DFT results

DFT (r2SCAN) run on ReGa₄ (Im3̄m) finished: 5d-projected electron count per Re site in the occupied bands = 6.2, normalized first moment of the occupied Re 5d projected density of states about E_F = -3.68 eV, 4s-projected electron count per Ga site in the occupied bands = 1.1, normalized first moment of the occupied Ga 4s projected density of states about E_F = -7.27 eV, 4p-projected electron count per Ga site in the occupied bands = 1.9, normalized first moment of the occupied Ga 4p projected density of states about E_F = -4.40 eV
DFT (r2SCAN) run on Y₅Rh₂Sn (I4/mcm) finished: 4d-projected electron count per Y site in the occupied bands = 1.9, normalized first moment of the occupied Y 4d projected density of states about E_F = -1.93 eV, 4d-projected electron count per Rh site in the occupied bands = 8.4, normalized first moment of the occupied Rh 4d projected density of states about E_F = -2.55 eV, 5s-projected electron count per Sn site in the occupied bands = 1.4, normalized first moment of the occupied Sn 5s projected density of states about E_F = -7.65 eV
r2SCAN+U run on Ni₃Sn(PO₄)₄ (Pm) finished: 3d-projected electron count per Ni site in the occupied bands = 8.1, normalized first moment of the occupied Ni 3d projected density of states about E_F = -3.03 eV, 5s-projected electron count per Sn site in the occupied bands = 0.6, normalized first moment of the occupied Sn 5s projected density of states about E_F = -8.52 eV, 5p-projected electron count per Sn site in the occupied bands = 0.9, normalized first moment of the occupied Sn 5p projected density of states about E_F = -5.98 eV
DFT (r2SCAN) run on FeNi₂RhN (P4/mmm) finished: 3d-projected electron count per Fe site in the occupied bands = 6.4, normalized first moment of the occupied Fe 3d projected density of states about E_F = -3.44 eV, 3d-projected electron count per Ni site in the occupied bands = 8.7, normalized first moment of the occupied Ni 3d projected density of states about E_F = -2.06 eV, 4d-projected electron count per Rh site in the occupied bands = 8.4, normalized first moment of the occupied Rh 4d projected density of states about E_F = -2.24 eV
DFT (r2SCAN) run on Sc₃Cu₄Si₄ (Immm) finished: 3d-projected electron count per Sc site in the occupied bands = 2.0, normalized first moment of the occupied Sc 3d projected density of states about E_F = -2.29 eV, 3d-projected electron count per Cu site in the occupied bands = 9.7, normalized first moment of the occupied Cu 3d projected density of states about E_F = -3.84 eV, 3p-projected electron count per Si site in the occupied bands = 3.4, normalized first moment of the occupied Si 3p projected density of states about E_F = -3.36 eV
DFT (r2SCAN) run on LaAuZn₂Al (Imm2) finished: 3d-projected electron count per Zn site in the occupied bands = 9.9, normalized first moment of the occupied Zn 3d projected density of states about E_F = -7.34 eV, 3p-projected electron count per Al site in the occupied bands = 2.8, normalized first moment of the occupied Al 3p projected density of states about E_F = -2.69 eV
DFT (r2SCAN) run on Sc₆CoZn₅ (Cmmm) finished: 3d-projected electron count per Sc site in the occupied bands = 2.1, normalized first moment of the occupied Sc 3d projected density of states about E_F = -1.59 eV, 3d-projected electron count per Co site in the occupied bands = 7.8, normalized first moment of the occupied Co 3d projected density of states about E_F = -2.05 eV, 3d-projected electron count per Zn site in the occupied bands = 9.9, normalized first moment of the occupied Zn 3d projected density of states about E_F = -7.24 eV
DFT (r2SCAN) run on LaPd₇O₁₂ (Im3̄) finished: 2p-projected electron count per O site in the occupied bands = 4.8, normalized first moment of the occupied O 2p projected density of states about E_F = -4.24 eV
DFT (r2SCAN) run on KBa₃TaO₆ (R3̄c) finished: 2p-projected electron count per O site in the occupied bands = 5.2, occupied O 2p band centre relative to the VBM = -1.29 eV
r2SCAN+rVV10 run on C15H15NO5 (P-1) finished: 2p-projected electron count per N site in the occupied bands = 3.3, occupied N 2p band centre relative to the VBM = -5.51 eV
r2SCAN+rVV10 run on C₁₄H₁₃N₃O₃ (Cc) finished: 2p-projected electron count per C site in the occupied bands = 2.6, occupied C 2p band centre relative to the VBM = -5.65 eV, 1s-projected electron count per H site in the occupied bands = 0.6, occupied H 1s band centre relative to the VBM = -6.57 eV, 2p-projected electron count per O site in the occupied bands = 4.5, occupied O 2p band centre relative to the VBM = -4.54 eV
DFT (r2SCAN) run on CaBiRuO₆ (P3̄1c) finished: 2p-projected electron count per O site in the occupied bands = 4.9, occupied O 2p band centre relative to the VBM = -2.74 eV
DFT (r2SCAN) run on CaMgAgGa₂ (I4̄m2) finished: 4d-projected electron count per Ag site in the occupied bands = 9.8, normalized first moment of the occupied Ag 4d projected density of states about E_F = -5.08 eV, 4s-projected electron count per Ga site in the occupied bands = 1.4, normalized first moment of the occupied Ga 4s projected density of states about E_F = -6.42 eV, 4p-projected electron count per Ga site in the occupied bands = 3.0, normalized first moment of the occupied Ga 4p projected density of states about E_F = -2.15 eV
DFT (r2SCAN) run on Ba₃Lu₂O₅F₂ (I4/mmm) finished: 2p-projected electron count per O site in the occupied bands = 5.1, occupied O 2p band centre relative to the VBM = -1.79 eV, 2p-projected electron count per F site in the occupied bands = 5.8, occupied F 2p band centre relative to the VBM = -4.35 eV
r2SCAN+rVV10 run on CsCdAsS3 (P21/c) finished: 5p-projected electron count per Cs site in the occupied bands = 6.0, occupied Cs 5p band centre relative to the VBM = -7.51 eV, 4d-projected electron count per Cd site in the occupied bands = 10, occupied Cd 4d band centre relative to the VBM = -7.54 eV, 4s-projected electron count per As site in the occupied bands = 1.7, occupied As 4s band centre relative to the VBM = -10.22 eV
DFT (r2SCAN) run on MgRhCuGa (F-43m) finished: 4d-projected electron count per Rh site in the occupied bands = 8.7, normalized first moment of the occupied Rh 4d projected density of states about E_F = -2.59 eV, 3d-projected electron count per Cu site in the occupied bands = 9.8, normalized first moment of the occupied Cu 3d projected density of states about E_F = -3.51 eV, 4s-projected electron count per Ga site in the occupied bands = 1.3, normalized first moment of the occupied Ga 4s projected density of states about E_F = -7.48 eV